crystal  space group  method  K_0 [GPa]
RbK3O2  P-4m2  DFT (PBEsol)  30
BaIrBr6  R-3m  DFT (PBEsol)  25
BaMgAl2Si  Imm2  DFT (PBEsol)  54
PbB2S3F2  P31m  rVV10  37
BaPdHgGa  R3m  PET-MAD-S 1.6 (machine-learned potential)  51
Zn2Hg2STe3  R3m  MACE-MPA-0 (machine-learned potential)  42
Y2HfZrN2O4  C2  MACE-MPA-0+D3(BJ) (machine-learned potential)  188
Mg2ZnCdSe4  I-4  MACE-MPA-0 (machine-learned potential)  46